Computed values

r²SCAN on r²SCAN+rVV10 geometries predicts that intact adsorbed MeNH2 on hydroxylated m-HfO₂(-111) slab with 2.3 singly coordinated and 2.3 bridge-bonded OH groups per nm² of surface (coverage 0.76 per nm²) has a shift of the vacuum level by the adsorbate (relative to the adsorbate-free surface) of -0.46 eV.
r²SCAN on r²SCAN+rVV10 geometries gives intact adsorbed Zr(NMe2)4 on α-cristobalite SiO₂(101) at a surface fluorine coverage of 4.9 nm⁻² (coverage 0.61 per nm²) (remark: at best metastable, as a reacted form is lower) a shift of the vacuum level by the adsorbate (relative to the adsorbate-free surface) of -0.97 eV.
r²SCAN on r²SCAN+rVV10 geometries gives intact adsorbed Cl2 on bare GaAs(110) surface (coverage 0.74 per nm²) (remark: at best metastable, as a reacted form is lower) a shift of the vacuum level by the adsorbate (relative to the adsorbate-free surface) of 0.50 eV.
r²SCAN on r²SCAN+rVV10 geometries predicts that intact adsorbed acetic acid on bare Si(111), with adatoms and rest atoms (2×2) (coverage 0.65 per nm²) (remark: the real surface's full reconstruction is left out; at best metastable, as a reacted form is lower; a bond of the surface opens) has a shift of the vacuum level by the adsorbate (relative to the adsorbate-free surface) of -0.34 eV.
r²SCAN on r²SCAN+rVV10 geometries gives reacted SiMe3Cl (split into C2H6ClSi (on C) and CH3 (on C)) on clean, symmetrically dimerized (2×1) diamond(100) surface (coverage 0.99 per nm²) (remark: other products may be lower) a shift of the vacuum level by the adsorbate (relative to the adsorbate-free surface) of -0.74 eV.
r²SCAN on r²SCAN+rVV10 geometries gives intact adsorbed PH3 on clean (10-10) surface of β-Si₃N₄ (coverage 0.76 per nm²) a shift of the vacuum level by the adsorbate (relative to the adsorbate-free surface) of -1.36 eV.
r²SCAN on r²SCAN+rVV10 geometries predicts that reacted atomic F (turned into HF (with H from the slab, with no bond to the surface)) on hydroxylated alpha-phase Al₂O₃ (0001) with 15.3 × 10¹⁴ bridging OH groups per cm² (coverage 0.73 per nm²) (remark: other products may be lower) has a shift of the vacuum level by the adsorbate (relative to the adsorbate-free surface) of 0.67 eV.
r²SCAN on r²SCAN+rVV10 geometries predicts that reacted Zr(NMe2)4 (turned into C8H25N4Zr (with H from the slab, on O)) on (100) surface of Si₀.₅Ge₀.₅ with each dimer capped by OH at silicon and H at germanium, the groups alternating sides along the row (coverage 0.82 per nm²) (remark: one random arrangement of the alloy; other products may be lower) has a shift of the vacuum level by the adsorbate (relative to the adsorbate-free surface) of -0.47 eV.